WC gives Cu_Mg in orthorhombic Mg₂GaPN₄ [Pmn2₁] (Cu doping level: 25%) a net magnetic moment of the simulation cell (spin only) of 0.984 μ_B and a maximum local spin moment of 0.419 μ_B. r2SCAN predicts that Cr_Al (next to 8 Al and 4 Ti) in tetragonal TiAl₂ [I4₁/amd] (substitution level 1/16) has a substitution energy of 1.31 eV. r2SCAN+rVV10 gives Sc2Ni6Si [C2/m] a V/N of 12.7 Å3/atom. r2SCAN gives Au substituting for Pb (next to 5 Se and 1 Te) in Pb5Se2Te3 [Fmmm] (1 in 15) (remark: doubtful) a substitution energy of 2.04 eV. r2SCAN predicts that triclinic Y₈Si₃Ge₅O₂₈ [P1] (remark: doubtful: the cell isn't fully relaxed) has an electron effective mass of 0.53 m_e. PBEsol gives a (101̄0)-oriented trigonal Rh₂NiIn₃ surface [P3̄m1] (11.6-Å-thick slab) a work function of 4.36 eV. PBEsol predicts that Y5CN4 [R-3m] has an a of 3.441 angstrom, a c-axis lattice parameter of 42.82 angstrom, a density of 5.816 g/cm3, an average distance from each atom to its closest neighbor of 2.438 angstrom and a shortest nearest-neighbor distance of 2.429 angstrom. r2SCAN predicts that Hg substituting for Al (3-fold site) in IrAl3 [P63/mmc] (1.85% Hg) has a DOS within ~0.4 eV of EF of 0.177 states/eV per atom. r2SCAN+SOC gives a (100)-oriented orthorhombic BaZnO₂ surface [Pnma] (9.0-Å-thick slab) (remark: doubtful: it includes the strain energy of another functional's geometry) an E_surf of 1.03 J/m2. LDA predicts that V_Sn× (4-fold site) in monoclinic SnSi₃C [Cm] (30-site supercell, all Δμ = 0 relative to the elemental phases) has a defect formation energy of -0.54 eV. HSE06 gives the (010) surface of SrZrSe3 [Pnma] (7.9 Å film) a calculated smallest valence-to-conduction band gap at the same k-point of 2.165 eV. r2SCAN gives a (110)-oriented tetragonal Y₃ScIn₄ surface [P4/mmm] (12.9-Å-thick slab) a work function of 3.72 eV.